DFT results

With PBEsol, we obtain for Mg2CdZnTe4 (space group #82) a harmonic mean of the directional hole effective masses of 0.289 mₑ, a Voigt–Reuss–Hill shear modulus of 14.36 GPa, an E_Hill of 38.53 GPa, an elastic tensor component C11 of 52.49 GPa and an elastic tensor component C12 of 34.33 GPa.

With r2SCAN+D3(BJ), we obtain for CdZn3S3Se (space group #25) a harmonic mean of the directional hole effective masses of 0.373 mₑ.